Relaxed structures from a DFT study of CH3CCH3 adsorbed on Mo/Si-terminated tetragonal MoSi2(110)

They can include metastable forms and reference structures, such as a clean host or a free molecule. Learned potentials proposed many of the starting structures, and made any amorphous part.

A slab (C3H6Mo28Si56), relaxed in rev-vdW-DF2 with the first 42 atoms held:
93
Lattice="12.0174 0 0 -6.0044 10.4182 0 0 0 25" pbc="T T F"
Si 10.746 0.245 6
Mo 8.155 0.744 6
Si 5.564 1.243 6
Si 3.021 1.733 6
Mo 0.43 2.232 6
Si 9.857 2.732 6
Si 7.314 3.222 6
Mo 4.723 3.721 6
Si 2.132 4.22 6
Si -0.411 4.71 6
Mo -3.002 5.209 6
Si 6.424 5.708 6
Si 3.881 6.198 6
Mo 1.29 6.697 6
Si -1.301 7.197 6
Si -3.844 7.686 6
Mo 5.583 8.186 6
Si 2.992 8.685 6
Si 0.449 9.175 6
Mo -2.142 9.674 6
Si -4.733 10.173 6
Mo 0 0 8.274
Si 9.426 0.499 8.274
Si 6.884 0.989 8.274
Mo 4.293 1.488 8.274
Si 1.702 1.988 8.274
Si -0.841 2.477 8.274
Mo 8.585 2.977 8.274
Si 5.994 3.476 8.274
Si 3.451 3.966 8.274
Mo 0.86 4.465 8.274
Si -1.731 4.964 8.274
Si 7.744 5.454 8.274
Mo 5.153 5.953 8.274
Si 2.562 6.452 8.274
Si 0.019 6.942 8.274
Mo -2.572 7.441 8.274
Si 6.854 7.941 8.274
Si 4.312 8.431 8.274
Mo 1.721 8.93 8.274
Si -0.871 9.429 8.274
Si -3.413 9.919 8.274
Mo 8.157 0.76 10.504
Mo 0.429 2.217 10.505
Mo 4.721 3.72 10.516
Mo -3.001 5.211 10.517
Mo 5.582 8.184 10.517
Mo -2.14 9.674 10.516
Si 10.743 0.243 10.558
Si 5.564 1.248 10.562
Si 3.021 1.729 10.562
Si 9.859 2.734 10.558
Si 7.311 3.23 10.562
Si 2.134 4.201 10.566
Si -0.419 4.694 10.567
Si 6.424 5.709 10.574
Si 3.884 6.197 10.568
Mo 1.29 6.697 10.616
Si -1.303 7.198 10.568
Si -3.843 7.686 10.574
Si 2.999 8.7 10.567
Si 0.447 9.194 10.566
Si -4.731 10.165 10.562
Mo 4.293 1.488 12.719
Mo 8.587 2.993 12.709
Mo 0.842 4.36 12.708
Mo 5.15 5.95 12.726
Mo -2.57 7.445 12.726
Mo 1.738 9.035 12.708
Mo 6.011 10.402 12.709
Si 9.422 0.527 12.796
Si 6.901 1.024 12.795
Si 1.684 1.952 12.795
Si -0.837 2.45 12.796
Si 5.966 3.479 12.819
Si 3.469 3.963 12.821
Si -1.745 4.966 12.823
Si 7.767 5.462 12.822
Si 6.831 7.933 12.822
Si 4.325 8.429 12.823
Si -0.888 9.432 12.821
Si -3.385 9.916 12.818
Si 2.593 6.448 12.904
Si -0.012 6.947 12.902
C 1.289 6.698 14.373
H 0.877 4.476 14.792
H 1.723 8.916 14.792
C 1.053 5.48 15.276
C 1.517 7.917 15.276
H 1.928 5.3 15.926
H 0.159 5.624 15.908
H 2.395 7.765 15.929
H 0.631 8.112 15.906

A slab (C3H6Mo28Si56), relaxed in rev-vdW-DF2 with the first 42 atoms held:
93
Lattice="12.0174 0 0 -6.0044 10.4182 0 0 0 25" pbc="T T F"
Si 10.746 0.245 6
Mo 8.155 0.744 6
Si 5.564 1.243 6
Si 3.021 1.733 6
Mo 0.43 2.232 6
Si 9.857 2.732 6
Si 7.314 3.222 6
Mo 4.723 3.721 6
Si 2.132 4.22 6
Si -0.411 4.71 6
Mo -3.002 5.209 6
Si 6.424 5.708 6
Si 3.881 6.198 6
Mo 1.29 6.697 6
Si -1.301 7.197 6
Si -3.844 7.686 6
Mo 5.583 8.186 6
Si 2.992 8.685 6
Si 0.449 9.175 6
Mo -2.142 9.674 6
Si -4.733 10.173 6
Mo 0 0 8.274
Si 9.426 0.499 8.274
Si 6.884 0.989 8.274
Mo 4.293 1.488 8.274
Si 1.702 1.988 8.274
Si -0.841 2.477 8.274
Mo 8.585 2.977 8.274
Si 5.994 3.476 8.274
Si 3.451 3.966 8.274
Mo 0.86 4.465 8.274
Si -1.731 4.964 8.274
Si 7.744 5.454 8.274
Mo 5.153 5.953 8.274
Si 2.562 6.452 8.274
Si 0.019 6.942 8.274
Mo -2.572 7.441 8.274
Si 6.854 7.941 8.274
Si 4.312 8.431 8.274
Mo 1.721 8.93 8.274
Si -0.871 9.429 8.274
Si -3.413 9.919 8.274
Mo 8.158 0.756 10.54
Mo 0.435 2.232 10.514
Mo 4.718 3.721 10.514
Mo 9.013 5.197 10.54
Mo 1.291 6.697 10.512
Mo 5.583 8.185 10.51
Mo -2.143 9.674 10.512
Si 10.744 0.243 10.571
Si 5.564 1.24 10.572
Si 3.019 1.731 10.57
Si 9.859 2.731 10.574
Si 7.311 3.222 10.574
Si 2.133 4.221 10.57
Si -0.411 4.712 10.572
Si 6.426 5.709 10.571
Si 3.881 6.199 10.566
Si -1.299 7.198 10.567
Si -3.844 7.688 10.564
Si 2.993 8.683 10.564
Si 0.447 9.173 10.567
Si -4.733 10.172 10.566
Mo 4.291 1.48 12.719
Mo 0.862 4.472 12.719
Mo 5.153 5.955 12.717
Mo -2.575 7.439 12.713
Mo 1.724 8.932 12.713
Mo 6.013 10.416 12.717
Si 1.677 1.993 12.847
Si -0.789 2.474 12.786
Si 5.942 3.479 12.786
Si 3.476 3.959 12.847
Si 2.544 6.458 12.819
Si 0.047 6.942 12.826
Si 6.833 7.941 12.819
Si 4.333 8.429 12.819
Si -0.899 9.429 12.826
Si -3.396 9.913 12.819
Si 9.404 0.466 12.851
Si 6.894 0.95 12.851
Mo 8.585 2.976 12.851
Si -1.741 5.003 12.851
Si 7.766 5.487 12.851
C 8.587 2.977 14.912
H 10.624 2.207 15.271
H 6.546 3.736 15.272
C 9.776 2.683 15.785
C 7.401 3.275 15.787
H 7.041 2.324 16.23
H -1.871 3.637 16.211
H 9.493 2.05 16.648
H 7.685 3.923 16.639

A slab (C3H6Mo28Si56), relaxed in rev-vdW-DF2 with the first 42 atoms held:
93
Lattice="12.0174 0 0 -6.0044 10.4182 0 0 0 25" pbc="T T F"
Si 10.746 0.245 6
Mo 8.155 0.744 6
Si 5.564 1.243 6
Si 3.021 1.733 6
Mo 0.43 2.232 6
Si 9.857 2.732 6
Si 7.314 3.222 6
Mo 4.723 3.721 6
Si 2.132 4.22 6
Si -0.411 4.71 6
Mo -3.002 5.209 6
Si 6.424 5.708 6
Si 3.881 6.198 6
Mo 1.29 6.697 6
Si -1.301 7.197 6
Si -3.844 7.686 6
Mo 5.583 8.186 6
Si 2.992 8.685 6
Si 0.449 9.175 6
Mo -2.142 9.674 6
Si -4.733 10.173 6
Mo 0 0 8.274
Si 9.426 0.499 8.274
Si 6.884 0.989 8.274
Mo 4.293 1.488 8.274
Si 1.702 1.988 8.274
Si -0.841 2.477 8.274
Mo 8.585 2.977 8.274
Si 5.994 3.476 8.274
Si 3.451 3.966 8.274
Mo 0.86 4.465 8.274
Si -1.731 4.964 8.274
Si 7.744 5.454 8.274
Mo 5.153 5.953 8.274
Si 2.562 6.452 8.274
Si 0.019 6.942 8.274
Mo -2.572 7.441 8.274
Si 6.854 7.941 8.274
Si 4.312 8.431 8.274
Mo 1.721 8.93 8.274
Si -0.871 9.429 8.274
Si -3.413 9.919 8.274
Mo 8.151 0.745 10.521
Mo 0.422 2.235 10.508
Si 2.131 4.22 10.549
Mo -2.991 5.214 10.495
Mo 1.288 6.698 10.511
Mo 5.581 8.173 10.545
Mo -2.146 9.668 10.508
Si 10.741 0.25 10.569
Si 5.561 1.248 10.585
Si 3.018 1.722 10.564
Si 9.855 2.732 10.554
Si 7.304 3.229 10.584
Mo 4.729 3.734 10.562
Si -0.415 4.709 10.56
Si 6.424 5.706 10.567
Si 3.89 6.197 10.589
Si -1.296 7.2 10.555
Si -3.848 7.691 10.568
Si 2.99 8.69 10.565
Si 0.444 9.18 10.563
Si -4.734 10.176 10.569
Mo -0.006 0.018 12.716
Mo 4.268 1.459 12.725
Mo 8.586 3.001 12.696
Mo 0.871 4.468 12.701
Si 7.783 5.46 12.731
Mo -2.57 7.429 12.699
Mo 1.719 8.93 12.715
Si 9.4 0.518 12.82
Si 6.898 0.982 12.847
Si 1.658 1.982 12.815
Si -0.834 2.497 12.815
Si 3.397 3.862 12.778
Si -1.732 4.981 12.81
Si 2.511 6.483 12.777
Si 0.028 6.939 12.816
Si 4.319 8.448 12.826
Si -0.896 9.416 12.813
Si -3.399 9.892 12.82
Mo 5.176 6.015 12.868
Si 6.854 7.978 12.87
Si 5.96 3.351 13.144
C 5.949 4.646 14.547
H 4.229 6.114 14.606
H 8.052 4.217 15.084
C 4.731 5.223 15.188
H 3.884 4.525 15.307
C 7.135 4.66 15.508
H 7.394 5.681 15.845
H 4.964 5.715 16.145
H 6.874 4.062 16.399

A slab (C3H6Mo28Si56), relaxed in rev-vdW-DF2 with the first 42 atoms held:
93
Lattice="12.0174 0 0 -6.0044 10.4182 0 0 0 25" pbc="T T F"
Si 10.746 0.245 6
Mo 8.155 0.744 6
Si 5.564 1.243 6
Si 3.021 1.733 6
Mo 0.43 2.232 6
Si 9.857 2.732 6
Si 7.314 3.222 6
Mo 4.723 3.721 6
Si 2.132 4.22 6
Si -0.411 4.71 6
Mo -3.002 5.209 6
Si 6.424 5.708 6
Si 3.881 6.198 6
Mo 1.29 6.697 6
Si -1.301 7.197 6
Si -3.844 7.686 6
Mo 5.583 8.186 6
Si 2.992 8.685 6
Si 0.449 9.175 6
Mo -2.142 9.674 6
Si -4.733 10.173 6
Mo 0 0 8.274
Si 9.426 0.499 8.274
Si 6.884 0.989 8.274
Mo 4.293 1.488 8.274
Si 1.702 1.988 8.274
Si -0.841 2.477 8.274
Mo 8.585 2.977 8.274
Si 5.994 3.476 8.274
Si 3.451 3.966 8.274
Mo 0.86 4.465 8.274
Si -1.731 4.964 8.274
Si 7.744 5.454 8.274
Mo 5.153 5.953 8.274
Si 2.562 6.452 8.274
Si 0.019 6.942 8.274
Mo -2.572 7.441 8.274
Si 6.854 7.941 8.274
Si 4.312 8.431 8.274
Mo 1.721 8.93 8.274
Si -0.871 9.429 8.274
Si -3.413 9.919 8.274
Mo 8.158 0.743 10.52
Mo 0.424 2.239 10.508
Mo 4.721 3.727 10.512
Mo 9.015 5.206 10.509
Mo 1.296 6.695 10.507
Mo 5.585 8.183 10.525
Si 0.455 9.173 10.545
Mo -2.134 9.68 10.515
Si 10.748 0.243 10.567
Si 5.561 1.247 10.599
Si 3.039 1.722 10.592
Si 9.856 2.728 10.574
Si 7.311 3.222 10.565
Si 2.137 4.219 10.563
Si -0.416 4.713 10.562
Si 6.43 5.711 10.567
Si 3.884 6.201 10.567
Si -1.302 7.191 10.558
Si -3.838 7.703 10.584
Si 2.999 8.683 10.569
Si -4.718 10.174 10.595
Mo 0.005 0.007 12.72
Si 1.669 1.964 12.741
Mo 8.574 2.974 12.718
Mo 0.854 4.467 12.708
Mo 5.16 5.938 12.717
Mo -2.56 7.437 12.718
Mo 1.719 8.915 12.71
Si -0.874 9.391 12.729
Si 9.402 0.487 12.842
Si 6.915 0.974 12.836
Mo 4.28 1.495 12.822
Si -0.82 2.482 12.832
Si 5.952 3.447 12.803
Si 3.457 3.982 12.819
Si -1.762 4.955 12.81
Si 7.771 5.45 12.813
Si 2.538 6.446 12.811
Si 0.042 6.936 12.798
Si 6.844 7.948 12.845
Si 4.344 8.424 12.834
Si -3.464 9.818 13.342
C 3.414 0.369 14.722
H 1.733 1.77 15.107
H -1.035 9.26 15.142
C 2.614 1.327 15.602
C -1.589 10.08 15.631
H 3.242 2.168 15.948
H 5.169 0.374 16.012
H 2.246 0.8 16.503
H -2.101 9.645 16.511
